Calculated properties

TM gives a neutral Cr vacancy (V(Cr)) in CrRuFeGe (R3m, #160) (supercell size: 32 atoms) (remark: doubtful) a total magnetic moment per cell of 0.216 μ_B and a highest spin moment of any atom of 1.990 μ_B.
r2SCAN gives N-site Si (Si(N)) in P4N3Cl11 (R3, #146) (1 in every 6 substituted) a total magnetic moment per cell of 1 μ_B and a highest spin moment of any atom of 0.282 μ_B.
PBEsol gives a neutral Cd vacancy (V(Cd)) (next to 2 Cl and 4 O) in Cd5B3O9Cl (Cm, #8) (supercell size: 36 atoms) a total magnetic moment per cell of 2 μ_B and a highest spin moment of any atom of 0.113 μ_B.
BLYP gives Al substituting for Zn in Cs2ZnP2Se6 (P-1) (1 in 4) a total magnetic moment per cell of 1 μ_B and a highest spin moment of any atom of 0.311 μ_B.
r2SCAN+rVV10 predicts that O-site N (N(O)) (site 4 of 8) in CdZnGeO4 (Cm, #8) (4.17% N doping) has a total magnetic moment per cell of 1 μ_B and a highest spin moment of any atom of 0.566 μ_B.
TM gives a neutral Cs vacancy (V(Cs)) in Cs2PbCl6 (P-3, #147) (supercell size: 27 atoms) a total magnetic moment per cell of 1 μ_B and a highest spin moment of any atom of 0.071 μ_B.
r2SCAN predicts that a neutral Fe vacancy in Ta5Mo4Fe (P4/mmm) (40-atom cell) (remark: doubtful) has a total magnetic moment per cell of 1.59 μ_B.
PBEsol gives Hf-site Mn (Mn(Hf)) in zircon-type HfSiO4 (1 in every 6 substituted) a total magnetic moment per cell of 3 μ_B and a highest spin moment of any atom of 3.149 μ_B.
LDA gives a neutral As vacancy (V(As)) (site 1 of 2) in K2As3 (Fmmm, #69) (supercell size: 30 atoms) (remark: doubtful: the moment doesn't fit the electron count, so bands are partly filled on this k-mesh) a total magnetic moment per cell of 0.778 μ_B and a highest spin moment of any atom of 0.075 μ_B.
r2SCAN+D3(BJ)-ATM predicts that Bi substituting for Se in BeAg2GeSe4 (I-4) (1 in 16) has a total magnetic moment per cell of 1 μ_B and a highest spin moment of any atom of 0.206 μ_B.
r2SCAN+D3(BJ) predicts that I-site Se (Se(I)) (site 2 of 5) in CdI2 (P-3m1, #164) (1 in every 30 substituted) has a total magnetic moment per cell of 1 μ_B and a highest spin moment of any atom of 0.565 μ_B.
HSE06 predicts that a neutral Cd vacancy (V(Cd)) (site 2 of 5) in Cd5ZnS4Se2 (Cm, #8) (supercell size: 24 atoms) (remark: doubtful) has a total magnetic moment per cell of 2 μ_B.